{"formula": "Zr solute at the (10-13)[1-210] symmetrical tilt grain boundary in hcp Ru", "case": "1 solute atom per 0.67 nm²", "xc": "RPBE", "remark": "the same calculation in r2SCAN missed its lab check", "lowest segregation energy, referenced to a substitutional site in bulk Ru (negative values favour segregation) [eV]": -0.91}
{"formula": "tetragonal BaTiO3", "case": "Mn replacing Ba (MnBa)", "xc": "r2SCAN", "remark": "the perfect host is probably unstable at 0 K", "unpaired-electron count n_unp at a net charge of +2": 3, "unpaired-electron count n_unp at a net charge of +1": 4, "m_loc(Mn), q = +2, PAW-sphere projection [Bohr magnetons]": 3.20, "m_loc(Mn), q = +1, PAW-sphere projection [Bohr magnetons]": 3.64}
{"formula": "Pb2ZrTiO6", "sg": "R3m", "case": "Fe replacing Zr (FeZr)", "xc": "r2SCAN", "unpaired-electron count n_unp at a net charge of +1": 3, "unpaired-electron count n_unp at a net charge of -1": 5, "unpaired-electron count n_unp at a net charge of -2": 4, "m_loc(Fe), q = +1, PAW-sphere projection [Bohr magnetons]": 2.42, "m_loc(Fe), q = -1, PAW-sphere projection [Bohr magnetons]": 4.04, "m_loc(Fe), q = -2, PAW-sphere projection [Bohr magnetons]": 3.63}
{"formula": "bare (-111) surface of the monoclinic polymorph of ZrO2", "case": "ordered monolayer of the carboxylic acid C13H10O2 (R-COOH → RCOO* + H*, R = biphenyl-4-yl, H* on a surface anion)", "xc": "rev-vdW-DF2", "remark": "not checked against measurements; a small difference, which magnifies errors", "grafting energy per additional molecule between grafting densities of 2.25 and 4.51 nm⁻² (negative = favourable) [eV]": -2.3}